Calculated properties

BaPd2GaAl2 in Cmcm by DFT (r2SCAN) -> 450 nm reflectance 51 %, 550 nm reflectance 56 %, 633 nm reflectance 55 %, 650 nm reflectance 54 %